a free-standing (112) film of 12 cation layers cut from tetragonal (P42/nmc) Hf0.5Zr0.5O2, indexed on a 3.6 × 3.6 × 5.2 Å cell, Hf and Zr in alternate planes, bare by r2SCAN on r2SCAN+rVV10 geometries (remark: not checked against measurements; it may have no barrier to the lower form; only metastable) => γ_surf (mean of both faces) 1.67 J m⁻², energy above the bulk monoclinic (P21/c) polymorph 431.6 meV per cation, abs. face-to-face vacuum-level offset 0.00 eV
freestanding ZrO2 membrane with (001) faces and 3 cation layers, derived from the tetragonal P42/nmc polymorph, indexed with a = 3.6 Å, b = 3.6 Å, c = 5.2 Å, no adsorbates by r2SCAN+rVV10 (remark: not checked against measurements) => γ_surf (mean of both faces) 1.60 J m⁻², energy above the bulk monoclinic (P21/c) polymorph 920.6 meV per cation, E(parent bulk) − E(monoclinic P21/c bulk) 60.9 meV per cation, abs. face-to-face vacuum-level offset 0.01 eV
free-standing (011) slab of polar orthorhombic (Pca21) HfO2 with 12 cation layers, c-axis polarization, 37 Å² cell, 3 H2O added to each surface, 1 H⁺ relocated from the positively poled to the negatively poled surface by r2SCAN+rVV10 (remark: not checked against measurements) => γ_surf (mean of both faces, relative to the crystal and free H2O at 0 K) -0.09 J m⁻², formation energy relative to monoclinic P21/c bulk and gas-phase H2O at 0 K 27.2 meV per cation, E(parent bulk) − E(monoclinic P21/c bulk) 44.8 meV per cation, reaction energy per cell of the bare film taking up H2O (negative when exothermic) -11.557 eV